Simulation summary

At the PBEsol at r2SCAN's lattice level, B on Mg's site next to N on O's site in MgO in Fm-3m (charge -2, C4v symmetry) shows a d(B–N) at the defect of 1.351 angstrom.